- Cu2Co2In3Sn (Pmm2): r²SCAN density 8.583 g/cm3, mean distance to the closest neighbouring atom 2.592 angstrom, a-axis lattice constant 3.428 angstrom, lattice parameter b 4.049 angstrom, unit-cell parameter c 9.869 angstrom
- In5AlGa2PAs7 (Pm), -4.5% biaxial strain in the (100) plane, other dimensions held: LDA calculated bandgap 0.30 eV
- GaVO4 (C2/m): PBEsol mean atomic volume 11.3 Å^3/atom
- Fe5In2Si (Fmmm), on the lattice of Fe5Al2Si: HSE06 D(E) averaged from about 0.4 eV below to about 0.4 eV above EF 0.352 states/eV per atom, spin polarisation in the vicinity of the Fermi level -21.50 %, highest spin moment of any atom 2.902 μB
- Ti3TaTl2C2 (P3m1): HISS+SOC mean atomic volume 14.9 Å^3/atom
- Cu2HgAl2S5 (P1), 37% unlike-species pairs, Cm ordering: MACE-MPA-0 (machine-learned potential) (remark: doubtful: it relaxed to a cell whose proportions differ from the given one's by over 8%) mean atomic volume 21.3 Å^3/atom
- orthorhombic BeSiN2 (Pna21), biaxially strained by -1.5% in the (001) plane: HSEsol calculated bandgap 6.22 eV
- V3Al (P4/mmm): vdW-DF-cx (remark: doubtful: it includes the strain energy of another functional's geometry) ΔE relative to P63/mmc -64.69 meV/atom
- C46H26Br6N8O12 (P-1), 1.5 GPa: r2SCAN+D3(BJ) (remark: without LO-TO splitting) highest phonon wavenumber at q = 0 (without LO–TO splitting) 3364 cm⁻¹
- C6H14N4O4S2 (P-1), 1 GPa: GW (G0W0@HSE06) calculated smallest direct gap 5.926 eV
- ScAl3S4F4 (P3m1): SevenNet-0+D3(BJ) (machine-learned potential) lowest ω_opt(Γ) (< 0 if imaginary) 72.64 cm⁻¹
- ordered In0.5Ga0.5As0.25Sb0.75 (P3m1): LDA mean atomic volume 29.6 Å^3/atom